Si(100)-(2×1), with one H on each dimer atom, Hf atom (in HfI3; bonded to 3 I, and to Si of the surface) of the adsorbed product of the step Si-H* + HfI4 → Si-HfI3* + HI, coverage 0.85 per nm² by HSE06 ΔSCF on r2SCAN+rVV10 geometries (remark: its lab check passed, but had no case like this; its calibration, in a metal, may not carry over; the product may have lower forms; less sure, as electrons probably drifted into a level that the hole pulls down; less sure for a transition metal in a compound) → core-level Hf 4f7/2 binding energy (from the vacuum level of the adsorbate-free surface, calibrated to one measured line) 21.42 eV
HfO$_{2}$(001) (monoclinic, clean surface), surface Hf atom (bonded to 5 O, and to O of the adsorbate; 0.7 Å below the adsorbate-free surface's top heavy atom) beside reacted MoO2Cl2 (split into ClMoO2 (on Hf and O) and Cl (on Hf)), coverage 0.95 per nm² by PBEsol ΔSCF on r2SCAN+rVV10 geometries (remark: its lab check passed, but had no case like this; the surface is metastable, as it has a lower form; its calibration, in a metal, may not carry over; other products may be lower; less sure for a transition metal in a compound) → core-level Hf 4f7/2 binding energy (from the vacuum level of the adsorbate-free surface, calibrated to one measured line) 21.66 eV
amorphous SiO$_{2}$ after drying, with 1.4 free OH/nm² and exposed, strained Si centers, Hf atom (in Cl3Hf; bonded to 3 Cl, and to O of the surface) of reacted HfCl4 (split into Cl3Hf (on O) and Cl (on Si)), coverage 0.69 per nm² by HSE06 ΔSCF on r2SCAN+rVV10 geometries (remark: its lab check passed, but had no case like this; one small patch, and a learned potential made the glass; the surface is metastable, as it has a lower form; its calibration, in a metal, may not carry over; other products may be lower; less sure for a transition metal in a compound) → core-level Hf 4f7/2 binding energy (from the vacuum level of the adsorbate-free surface, calibrated to one measured line) 23.40 eV
Ge(100)(2×1) with 0.5 ML OH and 0.5 ML H paired on each dimer, with OH confined to one side of the row, Hf atom (in C9H24HfN3; bonded to 3 N, and to O of the surface) of the adsorbed product of the step O-H* + Hf(NEtMe)4 → O-Hf(NEtMe)3* + HNEtMe, coverage 0.78 per nm² by HSE06 ΔSCF on r2SCAN+rVV10 geometries (remark: its lab check passed, but had no case like this; its calibration, in a metal, may not carry over; the product may have lower forms; less sure for a transition metal in a compound) → core-level Hf 4f7/2 binding energy (from the vacuum level of the adsorbate-free surface, calibrated to one measured line) 19.95 eV
hydroxylated α-Al2O3(0001), with 15.3 bridging OH per nm², Hf atom (bonded to 4 Br, and to 3 O of the surface) of intact adsorbed HfBr4, coverage 0.73 per nm² by PBEsol ΔSCF on r2SCAN+rVV10 geometries (remark: its lab check passed, but had no case like this; its calibration, in a metal, may not carry over; less sure for a transition metal in a compound) → core-level Hf 4f7/2 binding energy (from the vacuum level of the adsorbate-free surface, calibrated to one measured line) 20.91 eV
bare Cu(111), Hf atom (bonded to 4 I, and to 4 Cu of the surface) of intact adsorbed HfI4, coverage 1.14 per nm² by r2SCAN ΔSCF on r2SCAN+rVV10 geometries (remark: its lab check passed, but had no case like this; its calibration, in a metal, may not carry over; less sure for a transition metal in a compound) → core-level Hf 4f7/2 binding energy (from the Fermi level, calibrated to one measured line) 15.83 eV
monoclinic ZrO$_{2}$($\bar{1}$11) hydroxylated to 4.5 bridged OH groups/nm², Hf atom (in Cl3Hf; bonded to 3 Cl, and to 3 O of the surface) of the adsorbed product of the step O-H* + HfCl4 → O-HfCl3* + HCl, coverage 0.75 per nm² by HSE06 ΔSCF on r2SCAN+rVV10 geometries (remark: its lab check passed, but had no case like this; its calibration, in a metal, may not carry over; the product may have lower forms; less sure for a transition metal in a compound) → core-level Hf 4f7/2 binding energy (from the vacuum level of the adsorbate-free surface, calibrated to one measured line) 21.38 eV
Mo(110), with half a layer of O in threefold hollows (2×1), Hf atom (in Cl3Hf; bonded to 3 Cl, and to 2 O and Mo of the surface) of the adsorbed product of the step HfCl4 → HfCl3* + Cl*, coverage 0.89 per nm² by RPBE ΔSCF on r2SCAN+rVV10 geometries (remark: its lab check passed, but had no case like this; its calibration, in a metal, may not carry over; the product may have lower forms; less sure for a transition metal in a compound) → core-level Hf 4f7/2 binding energy (from the Fermi level, calibrated to one measured line) 16.12 eV
bare β-Si3N4(0001), Hf atom (in C9H24HfN3; bonded to 3 N, H and 2 C, and to N of the surface) of the adsorbed product of the step Hf(NEtMe)4 → Hf(NEtMe)3* + NEtMe*, coverage 0.67 per nm² by PBEsol ΔSCF on r2SCAN+rVV10 geometries (remark: its lab check passed, but had no case like this; the surface is metastable, as it has a lower form; its calibration, in a metal, may not carry over; the product may have lower forms; less sure, as electrons probably drifted into a level that the hole pulls down; less sure for a transition metal in a compound) → core-level Hf 4f7/2 binding energy (from the vacuum level of the adsorbate-free surface, calibrated to one measured line) 22.35 eV
bare GaAs(110), Hf atom (in Cl3Hf; bonded to 3 Cl, and to As of the surface) of the adsorbed product of the step HfCl4 → HfCl3* + Cl*, coverage 0.74 per nm² by PBEsol ΔSCF on r2SCAN+rVV10 geometries (remark: its lab check passed, but had no case like this; its calibration, in a metal, may not carry over; the product may have lower forms; less sure, as electrons probably drifted into a level that the hole pulls down; less sure for a transition metal in a compound) → core-level Hf 4f7/2 binding energy (from the vacuum level of the adsorbate-free surface, calibrated to one measured line) 21.70 eV
AlN(0001) with 0.75 ML OH and 0.25 ML H$_{2}$O together capping every top Al atom, Hf atom (in Cl3Hf; bonded to 3 Cl, and to 3 O of the surface) of reacted HfCl4 (split into Cl3Hf (on O) and Cl (with no bond to the surface)), coverage 1.00 per nm² by HSE06 ΔSCF on r2SCAN+rVV10 geometries (remark: its lab check passed, but had no case like this; the slab has an unscreened polarization field; the surface is metastable, as it has a lower form; the slab's own field lowers the top's lines by roughly 0.55 eV against the substrate's; its calibration, in a metal, may not carry over; other products may be lower; less sure for a transition metal in a compound) → core-level Hf 4f7/2 binding energy (from the vacuum level of the adsorbate-free surface, calibrated to one measured line) 21.97 eV
clean Ru(0001), Hf atom (bonded to 4 F, and to Ru of the surface) of intact adsorbed HfF4, coverage 0.99 per nm² by r2SCAN ΔSCF on r2SCAN+rVV10 geometries (remark: its lab check passed, but had no case like this; its calibration, in a metal, may not carry over; less sure for a transition metal in a compound) → core-level Hf 4f7/2 binding energy (from the Fermi level, calibrated to one measured line) 15.79 eV